Sr2Cu5Si3 (strontium copper silicide) (Ibam)
functional: r2SCAN
formation energy per atom: -0.26 eV/atom

Li2AgUCl8 (lithium silver uranium chloride) (P-1)
functional: r²SCAN+U
formation energy per atom: -1.69 eV/atom

Cu6GaAl (Pmm2)
functional: r2SCAN
formation energy per atom: -0.15 eV/atom

intermetallic CaMg2In9 (P4/mmm)
functional: r2SCAN
formation energy per atom: -0.18 eV/atom

Ni2GaGe2 (nickel gallium germanide) (Pmmn)
functional: r2SCAN
formation energy per atom: -0.18 eV/atom

Cs2K3IrO6 (C2/m)
functional: r2SCAN
formation energy per atom: -1.29 eV/atom

Zr2CBi (P63/mmc)
functional: r2SCAN
formation energy per atom: -0.76 eV/atom

K2BaNpF8 (potassium barium neptunium fluoride) (I-4m2)
functional: r2SCAN
formation energy per atom: -3.79 eV/atom

C11H16BrN (P21)
functional: r²SCAN+rVV10
formation energy per atom: -0.11 eV/atom

intermetallic Sr4Pd3Bi8 (P-4m2)
functional: r²SCAN+rVV10
formation energy per atom: -0.61 eV/atom

intermetallic La5Ru2Pt2 (Cmce)
functional: r2SCAN
formation energy per atom: -0.66 eV/atom

V12MnGe3 (vanadium manganese germanide) (Pmmm)
functional: r2SCAN
formation energy per atom: -0.31 eV/atom

intermetallic Au2Zn7 (P-3m1)
functional: r2SCAN
formation energy per atom: -0.07 eV/atom

LaMgCu2Si2 (lanthanum magnesium copper silicide) (P-3m1)
functional: r2SCAN
formation energy per atom: -0.48 eV/atom

intermetallic TiPd5In2 (I4/mmm)
functional: r2SCAN
formation energy per atom: -0.56 eV/atom

Cs4RbPu3O12 (I4/mmm)
functional: r²SCAN+U
formation energy per atom: -2.41 eV/atom

intermetallic Tl2PbSn (P4mm)
functional: r²SCAN+rVV10
formation energy per atom: 0.03 eV/atom

K2ZrI2Cl4 (I4/mmm)
functional: r²SCAN+rVV10
formation energy per atom: -1.97 eV/atom

intermetallic V3MnRu4 (Pmmm)
functional: r2SCAN
formation energy per atom: -0.31 eV/atom

Ni5GeAs (P4/mmm)
functional: r2SCAN
formation energy per atom: -0.24 eV/atom

intermetallic La2Cu4AuSn3 (P-4m2)
functional: r2SCAN
formation energy per atom: -0.50 eV/atom

Ru2AlAs (ruthenium aluminum arsenide) (P4/mmm)
functional: r2SCAN
formation energy per atom: -0.41 eV/atom

Ca3Cd4ZnO8 (calcium cadmium zinc oxide) (C2/m)
functional: r2SCAN
formation energy per atom: -2.01 eV/atom

CaPdAl (Imma)
functional: r2SCAN
formation energy per atom: -0.72 eV/atom